Simulation summary

Fe3CoNi8 (No. 65) by GGA-PBE → density of electronic states g(E) within roughly 0.4 eV on either side of the Fermi level 0.807 states/eV per atom, degree of spin polarisation around EF -56.16 %, largest single-site spin moment (m_max) 2.875 μB
Ni4AuCuSn2 (No. 166) by r2SCAN+SOC → density of electronic states g(E) within roughly 0.4 eV on either side of the Fermi level 0.521 states/eV per atom
WTi3O8 (No. 65) by GGA-PBE (remark: doubtful) → density of electronic states g(E) within roughly 0.4 eV on either side of the Fermi level 0.497 states/eV per atom, degree of spin polarisation around EF 16.89 %
GeSi4C (No. 156), point defect Al_Ge, 1/4 substitution by r²SCAN → density of electronic states g(E) within roughly 0.4 eV on either side of the Fermi level 0.104 states/eV per atom
Hf2S (No. 194) by MS2 → density of electronic states g(E) within roughly 0.4 eV on either side of the Fermi level 0.397 states/eV per atom
TiTaCo6 (No. 123) by RPBE → density of electronic states g(E) within roughly 0.4 eV on either side of the Fermi level 1.317 states/eV per atom
Pt3Al7 (Im-3m) by LDA (remark: doubtful: the k-mesh, or the interpolation on it, may be too coarse) → density of electronic states g(E) within roughly 0.4 eV on either side of the Fermi level 0.257 states/eV per atom
YCu4Al8 (No. 71), neutral point defect Y_Al (14-fold site), 26-site supercell by SCAN → density of electronic states g(E) within roughly 0.4 eV on either side of the Fermi level 0.304 states/eV per atom